First-principles data

When Co2NiCuO4 in P2/m, no. 10 is calculated with r2SCAN+U, the density is 6.59 g/cc and the E_compound − E_competing phases is 48 meV atom⁻¹.

We ran r2SCAN+rVV10 on RbICl4 in C2/c, no. 15 and found that its theoretical minimum direct band gap is 2.56 eV.

We ran r2SCAN+rVV10 on lithium magnesium phosphate in Pna2_1, no. 33 and found that its heat of formation is -2.75 eV/atom.

When RhCuRb2Br6 in Fm-3m, no. 225 is calculated with r2SCAN+rVV10, the heat of formation is -1.08 eV/atom.

We ran r²SCAN on ZrCu in Pm-3m and found that its density is 7.40 g/cc, its cohesive energy is 4.90 eV/atom and its DOS at E_F is 0.51 per eV per atom. As measured, ZrCu (amorphous, metallic glass) has a density of 7.33 g/cm³.

When SnRhK3 in P4/nmm, no. 129 is calculated with GGA-PBEsol, the magnetic moment per atom is 0.00 μB/atom.

We ran r2SCAN+rVV10 on BiLaO3 in Pnma, no. 62 and found that its magnetic moment per atom is 0.00 μB/atom.

We ran r2SCAN+rVV10 on HfSc2Se4 in P2_1/m, no. 11 and found that its density is 6.28 g/cc, its E_compound − E_competing phases is 38 meV atom⁻¹, its cohesive energy is 5.47 eV/atom and its DOS at E_F is 0.39 per eV per atom.